With DD-r2SCAN, we obtain for a Na atom occupying a Hf lattice site (Na_{Hf}) in monoclinic HfO2 (P2_1/c, No. 14) (net spin 0 μB at charge -1 and 1 μB at charge -2) (remark: one charge is never the lowest (negative U); the carrier changes its orbital on the way; one vibration describes it poorly; the host also self-traps holes; from an extrapolated curve; such barriers missed their lab check, and real ones can be far lower) a classical capture barrier from the configuration-coordinate curves (hole capture at charge -2) of 0.63 eV and a Marcus capture barrier (hole capture at charge -2) of 0.25 eV.

With LAK on r2SCAN geometries, we obtain for a Zn atom (neighbours O at 1.95, 1.97, 1.97 and 2.21 Å; H at 1.83 Å; nearest metal Zn at 2.83 Å; 1.83 Å from the defect) at interstitial H (charge 0; as H on metal; nearest metals Zn at 1.8 Å, Zn at 1.8 Å, In at 2.9 Å, In at 3.0 Å and Zn at 3.2 Å) in amorphous indium-zinc oxide (1:1 In:Zn) (remark: a learned potential made the glass; the structure isn't a minimum in HSE06; the isotropic part lacks core polarization; this form is never the stable one in HSE06) an isotropic ⁶⁷Zn hyperfine coupling of -39.6 MHz, a principal ⁶⁷Zn hyperfine value (smallest in size) of -24.5 MHz, a principal ⁶⁷Zn hyperfine value (middle in size) of -43.1 MHz and a principal ⁶⁷Zn hyperfine value (largest in size) of -51.3 MHz.

Calculations on Ni(CO)4 on the Al/Ni-terminated (110) surface of NiAl at an initial C2H5 coverage of 4.3 nm⁻² (0.94 nm² cell) with r2SCAN+rVV10//rev-vdW-DF2 (remark: the same calculation in rev-vdW-DF2 missed its lab check on clean surfaces) yield an adsorption energy (negative if bound) of -0.58 eV.

Calculations on the gas-phase dissociative electron attachment e⁻ + HfHF → HfH⁻ + F with CCSD(T)//ωB97X-D3(BJ) (remark: not checked against measurements) yield a thermochemical threshold energy at 0 K of 6.46 eV.

With RPA@PBEsol//r2SCAN+rVV10, we obtain for HfCl4 on C-type (bixbyite) Y2O3(111) after fluorination to 3.1 bridging F per square nanometre (coverage 0.52 per nm², intact) (remark: not checked against measurements; partly dissociated, with a bond stretched by over 18%) an adsorption energy (negative if bound) of -2.94 eV.

With LC-ωPBE-D3(BJ)/SMD//B3LYP-D4, we obtain for the aqueous cleavage of the Sn-O bond of Sn(OH)3-OSn(OH)3 (a cluster model of SnO2) by F⁻ (6 further explicit waters, etchant at 1 mol/L, a path on which the metal first binds the new group) (remark: this method missed its lab check; rough, as its top isn't a saddle; a lower path may exist; the metal has fewer neighbors than in many solids, so may react far more easily than its film; the metal may hold too few waters; ωB97M-V's barriers on metals are below measured ones; forms with a further bridge, which can be much lower, were left out) a Gibbs energy barrier at 25 °C (largest rise from the reactants or any minimum reached first) of 79.1 kJ/mol and a log10 of the Eyring rate per bond in s⁻¹ (25 °C, 1 mol/L of etchant) of -1.1.

With r2SCAN+rVV10, we obtain for the reaction N-H* + AlMe2(OiPr) → N-AlMe(OiPr)* + CH4 (first ligand exchange) on dimerized silicon (100)-(2×1) whose dimers each carry one hydrogen atom and one NH2 group, the latter always on the same side of the row (1.18 nm² cell) a change in the cell's outward dipole (at the transition state, from the surface before the step) of 0.06 e Å, a Hirshfeld charge of the reacting N atom (at the transition state) of -0.30 e, a Hirshfeld charge of the reacting H atom (at the transition state) of 0.06 e, a Hirshfeld charge of the reacting Al atom (at the transition state) of 0.50 e, a Hirshfeld charge of the reacting C atom (at the transition state) of -0.21 e and a change in the cell's outward dipole (after the step, with any gaseous product gone, from the surface before the step) of 0.29 e Å.

Calculations on an interstitial Co atom (Co_{i}) in molybdenite (MoS2) (P6_3/mmc, No. 194) with DD-RSH-CAM (remark: a lower state may be missing; less sure for a partly filled d or f shell; a charge may not be stable; this method missed its lab check) yield a transition level above valence band (+1/0) of 1.20 eV, a transition level below conduction band (+1/0) of 0.27 eV, a transition level above valence band (0/-1) of 1.32 eV and a transition level below conduction band (0/-1) of 0.15 eV.

With r2SCAN on r2SCAN+rVV10 geometries, we obtain for an N atom (bonded to O, and to 3 Cu of the surface) of intact adsorbed NO on adsorbate-free Cu(111) (coverage 1.14 per nm²) a Bader charge of N (ground state) of -0.14 e, a Bader charge of N (with the core hole, counting its charge) of -0.52 e and an adsorbate's gain of Bader electrons with the core hole (which overstates the charge transfer) of 1.15.

With r2SCAN-D4//ωB97X-D3(BJ), we obtain for the gas-phase dissociative electron attachment e⁻ + 1-C4F8 → CF3CF2CFCF + F⁻ (parent molecule: octafluoro-1-butene) (remark: not checked against measurements) a thermochemical threshold energy at 0 K of 2.02 eV.

With B2GP-PLYP-D3(BJ)//ωB97X-D3(BJ), we obtain for the gas-phase ion-pair formation e⁻ + NEt3 → CH3CH2N(CH2CH2)CH2CH3⁺ (rearranged) + H⁻ + e⁻ (parent molecule: triethylamine) (remark: not checked against measurements) a thermochemical threshold energy at 0 K of 8.03 eV.

With r2SCAN+rVV10 on rescaled PBEsol geometries, we obtain for the [001]-oriented step edge on the (110) face of molybdenum silicide MoSi2 (C11b structure, unreconstructed, one layer high, from the vicinal (320) surface with terraces 11.3 Å wide) (remark: such dipoles came out smaller than the few measured ones) a step dipole moment per period (positive if it lowers the work function) of -0.716 D.